Calculated properties

formula  case  theory  remark  ionisation potential of the dopant-side surface [eV]  ionization energy (IE) on the side opposite the dopants [eV]  dopant-side electron affinity [eV]  E_vac − E_CBM at the far surface [eV]  calculated band gap (counting any surface states) [eV]
a free-standing (100) film of 6 cation layers cut from polar orthorhombic (Pca21) ZrO2  polar axis c, 1×2 cell, bare, doped with 1 N for O and 1 F for O per 51 Å² cell, dopants in the outermost cation layer  one-shot HSE06 on r2SCAN+rVV10 orbitals and geometries  not checked against measurements; the k-mesh can miss a band edge  7.65  8.05  2.89  3.29  4.8